Computed values

Q: What does r2SCAN give for fluorine interstitial migration in wurtzite BeO (singly negative)?
A: The barrier to migration along the (0 0 1) plane is 0.53 eV and the upper bound for the barrier height of long-range 3-D migration is 1.15 eV.

Task: estimate the r²SCAN with HSE06 band edges result for chlorine on the oxygen site in cubic Mg6ZrO8 (Fm-3m) (24e site (0.24, 0, 0)) (remark: further charges may be stable; The perfect crystal gains by a distortion that a defect or a carrier set off in another calculation, so it is probably unstable at 0 K, and these numbers are for the undistorted form).
Answer: FWHM at 300 K of the luminescence from hole capture by a centre of charge 0 0.73 eV

Q: What does r²SCAN with HSE06 band edges give for fluorine on the oxygen site in orthorhombic ordered Mg0.25Zn0.75O (Pmn21) (Wyckoff position 2a (0, 0.83, 0.12))?
A: The (+/0) defect level above the top of the valence band is 3.15 eV and the (+/0) defect level below the bottom of the conduction band is 0.06 eV.

Task: estimate the r²SCAN with HSE06 band edges result for silicon on the gallium site in monoclinic GaVO4 (C2/m) (optimal growth conditions for forming the defect) (remark: further charges may be stable).
Answer: formation energy for EF in the middle of the band gap 0.05 eV